Crystal & Functional & Remark & Result \\
\hline
W$_{2}$C (010) (Pbcn)/LiNbO$_{2}$ (0001) (P6$_{3}$/mmc) & r²SCAN+rVV10 with HSE06 band edges & this method failed a lab check: a barrier's change between two metals on one substrate & Schottky barrier to the conduction band 2.24 eV; Schottky barrier to the valence band 0.12 eV \\
InAlAs (68.75% In)/GaAsSb (25% Sb) heterojunction, coherently strained to (001)-oriented InP & HSE06 + spin-orbit coupling & - & CBO (GaAs$_{0.75}$Sb$_{0.25}$ relative to In$_{0.6875}$Al$_{0.3125}$As) 0.000 eV; VBO (In$_{0.6875}$Al$_{0.3125}$As relative to GaAs$_{0.75}$Sb$_{0.25}$) -0.403 eV; calculated band gap E$_{g}$ of In$_{0.6875}$Al$_{0.3125}$As 1.003 eV; calculated band gap E$_{g}$ of GaAs$_{0.75}$Sb$_{0.25}$ 0.600 eV \\